Computed values

* loss of one F atom from adsorbed SiF4 to the Mo(111) surface, leaving SiF3* and F*: harmonic transition-state theory on rev-vdW-DF2 (remark: this method missed its lab check on barriers; DFT didn't follow the whole path) log10(k1/s⁻¹), forward step, T = 200 °C 11.5, log10(k1/s⁻¹), forward step, T = 300 °C 11.6, log10(k1/s⁻¹), forward step, T = 400 °C 11.7, log10 of the reverse rate constant in s⁻¹ at 300 °C, per site at unit coverages -1.7, log10 of the reactive sticking coefficient at 300 °C -0.8
* RuO(Me-amd)* → Ru(Me-amd)* + O* on Ru(0001), Me-amd: N,N'-dimethylacetamidinate: harmonic transition-state theory on optB88-vdW//rev-vdW-DF2 (remark: the same calculation in rev-vdW-DF2 missed its lab check on barriers) log10(k1/s⁻¹), forward step, T = 200 °C 7.3, log10(k1/s⁻¹), forward step, T = 300 °C 8.3, log10(k1/s⁻¹), forward step, T = 400 °C 9.0, log10 of the reverse rate constant in s⁻¹ at 300 °C, per site at unit coverages 6.0